Calculated properties

- methylated a-SiO<sub>2</sub> (SiOCH model) with 2.8 Si-CH<sub>3</sub> and 1.4 OH per nm², reaction C4H12NSi* + NH3 → C4H14N2Si + H* at a full inhibitor layer of bis(dimethylamino)dimethylsilane (bound by SiMe2(NMe2)2 + H* → SiC4H12N* + C2H7N; 0.7 per nm²), 1.45 nm² slab cell, gas phase at 10 Pa: transition-state theory on optB88-vdW//r2SCAN+rVV10 (remark: r2SCAN+rVV10 missed its lab check on layers' densities and losses; one patch of a glass that a learned potential made; the slab may have a lower form) lg(r<sub>net</sub> / s⁻¹) per site, competing pathways excluded, T = 150 °C -13.7, lg(r<sub>net</sub> / s⁻¹) per site, competing pathways excluded, T = 250 °C -11.1, lg(r<sub>net</sub> / s⁻¹) per site, competing pathways excluded, T = 350 °C -9.3, lg(r<sub>net</sub> / s⁻¹) per site, competing pathways excluded, T = 450 °C -8.0